amorphous phase of InGaZnO₄ (270 K/ps quench), Zn atom (neighbours O at 2.01, 2.06, 2.07, 2.10 and 2.46 Å; nearest metal In at 3.05 Å; 1.76 Å from the defect) at an O vacancy (charge +1; the missing O was bonded to 2 In and 2 Zn; nearest metals Zn at 1.8 Å, In at 2.0 Å, Zn at 2.1 Å, In at 2.4 Å and Ga at 3.4 Å) / LAK on r²SCAN geometries (remark: a learned potential made the glass; it may ionize in a larger cell; this form is never the stable one in HSE06) / s-orbital spin population in the atom's PAW sphere: 0.014 electrons / on-site p spin magnetisation within the PAW radius: 0.011 electrons / d-orbital spin population in the atom's PAW sphere: 0.011 electrons